First-principles data

When IrSn2Sr [#63] is calculated with DFT (r2SCAN), the colour CIELAB (L*) is 72, the colour CIELAB (a*) is 0.00, the colour CIELAB (b*) is 2 and the colour CIELAB (C*) is 2.
When HfCo5 [P6/mmm] is calculated with DFT (r2SCAN), the colour CIELAB (L*) is 81, the colour CIELAB (a*) is 1, the colour CIELAB (b*) is -1 and the colour CIELAB (C*) is 1.
When LaNiSb2 [P4/nmm] is calculated with DFT (r2SCAN), the colour CIELAB (L*) is 74, the colour CIELAB (a*) is -6, the colour CIELAB (b*) is 7 and the colour CIELAB (C*) is 9.
We ran DFT (r2SCAN) on Hf2Zr [#63] and found that its colour CIELAB (L*) is 82, its colour CIELAB (a*) is -3, its colour CIELAB (b*) is 1 and its colour CIELAB (C*) is 3.